Calculated properties

| Formula | Case | Functional | Remark | Frozen-atom removal energy (to take neutral Al(OH) far away with every atom frozen) [eV] |
|---|---|---|---|---|
| hydroxylated α-Al2O3(1-102), with 4.1 terminal OH and 4.1 bridging OH per nm² | recoil ejection of Al(OH) from the surface, center-of-mass impulse on Al(OH) along the outward normal, with its Al atom 2.26 Å below the highest atom and 5 Al-O bonds to the substrate, cell area 1.22 nm², T = 0 K | PBEsol on r2SCAN geometries | not checked against measurements | 12.00 |